vapor-phase Ge₂H₄ splitting into two neutral GeH₂ species, parent molecule: digermene by ωB97M-V//ωB97X-D3(BJ) (remark: not checked against measurements; unsure, as CCSD(T) disagrees) → bond dissociation energy D_0 1.53 eV
gas-phase dissociation BH2Ph → BH2 + Ph by r²SCAN-D4//ωB97X-D3(BJ) (remark: not checked against measurements) → bond dissociation energy D_0 4.81 eV